- amorphous form of Ga2O3, Ga atom (neighbours O at 1.84, 1.89, 1.95, 1.97 and 2.20 Å; nearest metal Ga at 2.74 Å; 4.44 Å from the defect) at an O vacancy (charge +1; the missing O was bonded to 3 Ga; nearest metals Ga at 1.7 Å, Ga at 1.9 Å, Ga at 2.1 Å, Ga at 3.0 Å and Ga at 3.5 Å): HSE06 on r2SCAN geometries (remark: not checked against measurements; a learned potential made the glass; this method's Ga and In couplings were 30 to 70% too small in two measured radicals; the isotropic part lacks core polarization; this form is never the stable one in HSE06) isotropic ⁶⁹Ga hyperfine interaction A_iso 66.1 MHz, smallest-magnitude principal value of the ⁶⁹Ga hyperfine tensor 62.8 MHz, intermediate-magnitude ⁶⁹Ga A-tensor principal component 63.0 MHz, ⁶⁹Ga hyperfine principal value (largest in magnitude) 72.5 MHz
- reaction MoCp(CO)2(NO)* → MoCp(CO)2* + NO* on Mo(321): optB88-vdW//rev-vdW-DF2 (remark: the same calculation in rev-vdW-DF2 missed its lab check; it probably has a faster way to split; only an estimate, as no saddle converged) forward activation barrier from the adsorbed reactant 0.60 eV, energy of the activated complex relative to the reactant in the gas phase -5.46 eV
- bare InP (110) substrate, C atom (bonded to O and 2 C; one of 2 alike) of intact adsorbed acetylacetone (enol), adsorbed at a surface density of 0.68 × 10¹⁴ per cm²: HSE06 ΔSCF on r2SCAN+rVV10 geometries (remark: not checked against measurements; less sure, as electrons probably drifted into a level that the hole pulls down) C 1s binding energy shift vs. gas-phase acetylacetone (reference C bonded to O and 2 C, bond lengths to non-H atoms 1.25, 1.43 and 1.50 Å) -0.85 eV
- hydroxylated monoclinic HfO2(-111), with 2.3 terminal OH and 2.3 bridging OH per nm², after adsorbing 0.8 HCl per nm², 1.31 nm² cell: HSE06//r2SCAN+rVV10 E_HOMO of the slab (vs. vacuum level) -7.54 eV, E_CBM − E_vac of the slab -2.00 eV
- gaseous AlCpCl2⁻, doublet, rearranged, anion of: dichloro(cyclopentadienyl)aluminium: ωB97X-D3(BJ) E_ZPE 2.332 eV
- low-density a-InGaZnO4 (ρ = 5.24 g/cm³), In atom (bonded to 5 O; 3.78 Å from the defect) at interstitial H (charge -1; as a hydroxyl; nearest metals Zn at 2.3 Å, Zn at 2.6 Å, In at 2.9 Å, In at 3.0 Å and In at 3.3 Å): HSE06 on r2SCAN geometries (remark: such values missed their lab check, which had only other elements; a learned potential made the glass; metals trap two of the electrons, and in HSE06 such forms are almost never as stable as charge +1) C_Q(¹¹⁵In) -366 MHz
- diamond cubic Si (Fd-3m), C on Si's site next to interstitial H, net spin 1 μB at charge 0 and 0 μB at charge -1: DD-r2SCAN E(0/-) - E_VBM 1.09 eV, E_CBM - E(0/-) 0.06 eV
- a 5-layer stack of WS2 in AbA BcB AbA BaB CbC stacking, sites lettered from the bottom, anions in capitals: DFT-LDA (remark: not checked against measurements) vertical distance between the adjacent surface atomic planes of layers 1 and 2, counted from the bottom 2.937 Å, vertical distance between the adjacent surface atomic planes of layers 2 and 3, counted from the bottom 2.945 Å, vertical distance between the adjacent surface atomic planes of layers 3 and 4, counted from the bottom 2.945 Å, vertical distance between the adjacent surface atomic planes of layers 4 and 5, counted from the bottom 2.938 Å
- an isolated pair of neutral O and Ga atoms, lowest electronic state found, the interaction energy over the bare nuclei's repulsion: scalar-relativistic r2SCAN (remark: not checked against measurements) screening function at an interatomic distance of 0.125 Å 0.411, screening function at an interatomic distance of 0.15 Å 0.354, screening function at an interatomic distance of 0.2 Å 0.268, screening function at an interatomic distance of 0.25 Å 0.211, screening function at an interatomic distance of 0.3 Å 0.171, screening function at an interatomic distance of 0.35 Å 0.136
- Σ21 (111) twist grain boundary in fcc Au: DFT (PBEsol) (remark: the same calculation in r2SCAN missed its lab check; sensitive to the k-points) GBE (grain boundary energy) 0.213 J/m²
- Zn in place of one Mo atom 3.1 Å below the Si-terminated tetragonal MoSi2(112) surface: rev-vdW-DF2 Zn height above the topmost atoms of the clean surface -3.21 Å, Δr(Zn) relative to the lattice site 0.15 Å, shortest Zn–Si distance 2.55 Å, shortest Zn–Mo distance 3.09 Å, AIM atomic charge q_Zn 0.13 e, largest shift in a host atom's position 0.28 Å
- titanium disilicide (Fddd), Re atom occupying a Si lattice site, cell axes in order of increasing length a, b, c: PBEsol + defect scattering theory (remark: not checked against measurements) direction-averaged residual resistivity per atomic percent in the dilute limit 28.2 μΩ cm per at.%